We ran r2SCAN+rVV10 shifted to the HSE06 gap on C$_{14}$H$_{18}$BrNOS [P2$_{1}$, monoclinic] and found that its 589 nm refractive index for polarization 7° off the c-axis is 1.67, its refractive index n along [010] at λ = 589 nm is 1.73 and its n (λ = 589 nm, E nearly ⊥ bc) is 1.89. When terbium rhodium antimonide (Tb$_{4}$Rh$_{7}$Sb$_{6}$) [Im$\bar{3}$m, cubic] is calculated with r²SCAN, the Tb 5d contribution to N(E$_{F}$) in states per eV per Tb atom is 0.39, the Rh 4d contribution to N(E$_{F}$) in states per eV per Rh atom is 0.63, the Sb 5s contribution to N(E$_{F}$) in states per eV per Sb atom is 0.048 and the Sb 5p contribution to N(E$_{F}$) in states per eV per Sb atom is 0.25. When SrCaSmBiO6 [P-1] is calculated with r²SCAN, the hole effective mass along [1$\bar{1}$1] is 1.7 mₑ, the hole effective mass along [1$\bar{1}$$\bar{1}$] is 2.4 mₑ and the hole effective mass at 3° from [110] is 23 mₑ. When the Sc-Ni-Rh compound Sc$_{3}$NiRh$_{2}$ [P4/mmm, tetragonal] is calculated with r²SCAN, the resistivity–mean free path product along the worst axis is 18.0 ×10⁻¹⁶ Ω m². We ran r²SCAN on Y5Al2Se2 [Cmce] and found that its magnetization is 0.15 T and its spin polarization at E$_{F}$ is 37 %. We ran r²SCAN on lanthanum aluminum germanide (La$_{8}$Al$_{2}$Ge) [C2/m, monoclinic] and found that its Bader partial charge averaged over La sites is 0.66 e, its Bader partial charge averaged over Al sites is -1.69 e and its Bader partial charge averaged over Ge sites is -1.91 e. When Sn$_{2}$ClF$_{3}$ [P2$_{1}$3, cubic] is calculated with r²SCAN, the r2SCAN gap without SOC is 4.00 eV. When SrLaReN4 [P21/m] is calculated with r²SCAN, the effective mass m$_{n}$* for electrons 4° away from the c axis is 0.88 mₑ, the electron effective mass along [010] is 0.93 mₑ and the electron eff. mass (4° off the (100) normal) is 5.7 mₑ. We ran r2SCAN+rVV10 on francium lithium tantalum selenide (Fr$_{2}$LiTaSe$_{4}$) [Fddd, orthorhombic] and found that its electric field gradient V$_{zz}$ at Fr is 14.9 ×10²¹ V/m², its asymmetry parameter η of the Fr EFG tensor is 0.88, its electric field gradient V$_{zz}$ at Li is -0.048 ×10²¹ V/m², its asymmetry parameter η of the Li EFG tensor is 0.35, its magnitude of C$_{Q}$(Li) is 0.046 MHz and its highest zero-field quadrupole resonance frequency of the Li nuclei is 0.023 MHz. We ran r²SCAN on cobalt indium boride (Co$_{21}$In$_{2}$B$_{6}$) [Fm$\bar{3}$m, cubic] and found that its bulk modulus B is 202 GPa. We ran r2SCAN+rVV10 on calcium yttrium selenide (Ca$_{3}$YSe$_{4}$) [Cmmm, orthorhombic] and found that its bare conduction-electron plasma energy E$_{p}$ is 3.39 eV, its minimum principal-axis bare plasma energy ħω_p,min is 3.21 eV, its lowest plasmon energy is 1.51 eV, its interband threshold energy E$_{ib}$ is 3.67 eV, its transparency window width above the plasmon energy is 2.16 eV and its solar absorptance of an opaque sample is 69 %. When strontium platinum indium oxide (Sr$_{2}$PtInO$_{6}$) [Fm$\bar{3}$m, cubic] is calculated with r²SCAN, the avg. spin mag. moment per Pt (own + induced) is 0.88 μB. We ran r2SCAN + SOC on Cs$_{2}$WOF$_{5}$ [I4mm, tetragonal] and found that its spin magnetization is 0.06 T. We ran r2SCAN shifted to the HSE06 gap on K2AmTe3O12 [R-3m] and found that its refractive index perpendicular to the c axis at 589 nm is 1.81 and its refractive index for 589 nm light polarised parallel to the c-axis is 1.92. When the Mg-In-Ga compound Mg$_{4}$InGa$_{2}$ [R$\bar{3}$m, rhombohedral] is calculated with r²SCAN, the average Bader volume per Mg atom is 8.1 Å^3, the average Bader volume per In atom is 32.3 Å^3 and the average Bader volume per Ga atom is 42.6 Å^3. We ran r2SCAN+rVV10 on potassium gold protactinium telluride (KAuPaTe$_{3}$) [Cmcm, orthorhombic] and found that its electron density-of-states effective mass is 9.0 mₑ, its conduction-band effective DOS at 300 K is 6.8e+20 cm⁻³, its CB1–CB2 separation within the CBM spin channel is 0.00 eV, its m$_{h}$* (DOS) is 24 mₑ, its VB effective density of states at 300 K is 2.9e+21 cm⁻³ and its spacing between the uppermost valence band and the next one of like spin is 0.00 eV. When TaMnIrAl [F-43m] is calculated with r²SCAN, the cell volume per atom is 14.0 A^3/atom. We ran r²SCAN on strontium silver zinc fluoride (SrAg$_{2}$ZnF$_{8}$) [P$\bar{1}$, triclinic] and found that its enthalpy of formation is -2.32 eV/atom. We ran r²SCAN on O3-type sodium chromium disulfide [R$\bar{3}$m, rhombohedral] and found that its elastic stiffness C11 is 148 GPa, its elastic stiffness C12 is 35.3 GPa, its elastic stiffness C13 is 33.7 GPa, its elastic stiffness C33 is 100 GPa, its elastic stiffness C44 is 37.1 GPa and its elastic stiffness C14 is 11.8 GPa. We ran r²SCAN on zirconium ruthenium silicide (Zr$_{3}$Ru$_{2}$Si$_{4}$) [C2/m, monoclinic] and found that its interband part of Im ε(ω) at a photon energy of 0.5 eV is 54, its interband part of Im ε(ω) at a photon energy of 0.75 eV is 43, its interband part of Im ε(ω) at a photon energy of 1 eV is 30, its interband part of Im ε(ω) at a photon energy of 1.25 eV is 25, its interband part of Im ε(ω) at a photon energy of 1.5 eV is 23 and its interband part of Im ε(ω) at a photon energy of 2 eV is 20. We ran r²SCAN on zirconium gallium silicide (Zr$_{5}$GaSi$_{3}$) [P6$_{3}$/mcm, hexagonal] and found that its interband part of Im ε(ω) at a photon energy of 0.5 eV is 53, its interband part of Im ε(ω) at a photon energy of 0.75 eV is 32, its interband part of Im ε(ω) at a photon energy of 1 eV is 25, its interband part of Im ε(ω) at a photon energy of 1.25 eV is 21, its interband part of Im ε(ω) at a photon energy of 1.5 eV is 20 and its interband part of Im ε(ω) at a photon energy of 2 eV is 19. When antiperovskite Tb$_{3}$AlC is calculated with r²SCAN, the elastic stiffness C11 is 176 GPa, the elastic stiffness C12 is 33.9 GPa and the elastic stiffness C44 is 61.6 GPa. When the La-Ni-In compound La$_{2}$Ni$_{2}$In [P4/mbm, tetragonal] is calculated with r²SCAN, the ε′(633 nm) is -2.8 and the Im(ε) at 633 nm is 19. We ran r2SCAN+U shifted to the HSE06 gap on silver cobalt chromium fluoride (AgCoCrF$_{6}$) [P$\bar{3}$1c, trigonal] and found that its refractive index n (λ → ∞) is 1.56, its high-frequency dielectric constant is 2.45, its refractive index at 589 nm is 1.58, its optical anisotropy Δn in the long-wavelength limit is 0.025, its birefringence (λ = 589 nm) is 0.025 and its ν$_{d}$ is 46.